Task: estimate the GW (G₀W₀@HSE06) result for NaTlS (space group P3m1).
Answer: calculated lowest direct band-gap energy E_dir 2.760 eV